Calculated properties

compound, symmetry, case, functional, remark, result
W2Mo, Cmcm, -, GGA-PBEsol, -, volume 15.6 Å³/atom
TaW₂Mo, "Fm3̄m, No. 225", "neutral vacancy on the molybdenum sublattice (VMo), 32-atom cell", r²SCAN, -, density of states within about 0.4 eV of the Fermi level 0.564 states/eV per atom
Hf₃In₄, "P4/mbm, No. 127", "(100)-oriented surface, 15.2 Å film", r²SCAN, -, surface energy 1.44 J/m2
Hf3CN2, P4/mmm, "neutral N vacancy (site 2 of 3), 48-atom cell, from the pure elements", r²SCAN, doubtful, defect formation energy 3.47 eV